We ran DFT-PBEsol on a kink in the [011]-oriented step on the (100) surface of Cu (Fm-3m) (for the copper atom having 9 neighbors in a 3.03 Å radius, on the unreconstructed high-index (29 -5 3) face with one kink every 10.1 Å and 9.1 Å wide terraces) and found that its outward displacement from the bulk position normal to the vicinal surface is 0.01 Å, its mean bond strain with respect to the bulk crystal is -0.3 % and its centre of the occupied d band (εd − EF) is -2.56 eV.
We ran DFT-PBEsol on the step along [011] on the Al-terminated (100) surface of RuAl (Pm-3m) (unreconstructed, stoichiometric single-layer step, from vicinal (6 -1 1) with terrace width 12.6 Å, most stable edge termination in PBEsol at midpoint chemical potentials, its lowest-coordinated atom being 6-fold coordinated Al, for the 13-fold coordinated Al atom (3.09 Å cutoff)) and found that its outward displacement from the bulk position normal to the vicinal surface is -0.07 Å and its mean bond strain with respect to the bulk crystal is -1.2 %.